In2Ga2AsP2Sb in P2, at 0.5 GPa / r2SCAN / distance from arsenic to the furthest atom in its first coordination sphere 2.617 Å / dilatation ΔV/V -0.764 %
orthorhombic Al₄PAs₃ in #38, under an applied pressure of 4 GPa / r2SCAN / distance from arsenic to the furthest atom in its first coordination sphere 2.423 Å / dilatation ΔV/V -4.452 %
As2OSeS in P1 / r2SCAN+D3(BJ) / distance from arsenic to the furthest atom in its first coordination sphere 2.497 Å
InGa3As4 in Pmm2, +0.5% biaxial strain in the (010) plane / HSE06 / distance from arsenic to the furthest atom in its first coordination sphere 2.625 Å / εzz (z normal to the (010) plane) -0.271 %